First-principles data

compound  space group  functional  ΔE(VB1–VB2) [eV]
AlSr2NaP3  C2/m  DFT (r2SCAN)  0.17
skutterudite Co2Ge3Se3  -  DFT (r2SCAN)  0.60
HgFr4As2  R-3m  r²SCAN+rVV10  0.32
NdClF2  Cmcm  DFT (r2SCAN)  0.53
FeAsTe  P21/c  DFT (r2SCAN)  0.00
AlGa2Sb3  I-4m2  r²SCAN+rVV10  0.00
NbSr2O3N  Cmcm  DFT (r2SCAN)  0.83
AlK3Cs6Sb4  P6_3/mmc  r²SCAN+rVV10  0.03
ZrLaSbO6  P-31c  DFT (r2SCAN)  0.00
C20H20N2O6  P-1  r²SCAN+rVV10  0.82
BaScBSe4  P21/m  DFT (r2SCAN)  0.62
La2AgInSe5  Pnma  r²SCAN+rVV10  0.00